{"formula": "TiPtSi", "sg": "F-43m", "case": "ε_[001] = +1%, uniaxial", "xc": "DFT-r2SCAN", "calculated minimum direct energy gap [eV]": 2.086}
{"formula": "HAlO2", "case": "two-dimensional structure", "xc": "HSEsol", "remark": "doubtful: the run may have ended in a false, metastable or unconverged electronic or spin state", "calculated minimum direct energy gap [eV]": 5.811}
{"formula": "WMoSTe3", "sg": "Pmc21", "case": "(001) biaxial strain, ε = +1%", "xc": "HSE06@PBE", "remark": "doubtful: the step to a band edge, which was taken from another method's bands, may not hold here", "calculated minimum direct energy gap [eV]": 1.251}
{"formula": "BaPbSn2O6", "sg": "P4/mmm", "xc": "HSE06@PBE", "calculated minimum direct energy gap [eV]": 3.567}